Calculations on C54 TiGe2 (Fddd) with DFT (PBEsol) yield a calculated density of 6.90 g cm⁻³, a formation energy ΔEcp relative to the most competing phases of -60 meV per atom and a DOS at EF of 0.36 per eV per atom. In experiments on it, the density is 6.69 g/cm³ (TiSi2 type, X-ray). With r2SCAN meta-GGA, we obtain for cubic AgSc5S8 (F-43m) a calculated density of 3.17 g cm⁻³, a formation energy ΔEcp relative to the most competing phases of 31 meV per atom and a cohesive energy (E_coh) of 5.28 eV per atom. Calculations on tetragonal Sr2GaNbO6 (I4/m) with r2SCAN meta-GGA yield a calculated density of 5.87 g cm⁻³, a formation energy ΔEcp relative to the most competing phases of -28 meV per atom and a cohesive energy (E_coh) of 5.97 eV per atom. With r²SCAN+rVV10, we obtain for orthorhombic CsSe4 (Pbcm) a calculated density of 4.54 g cm⁻³, a formation energy ΔEcp relative to the most competing phases of -7 meV per atom and a cohesive energy (E_coh) of 2.85 eV per atom.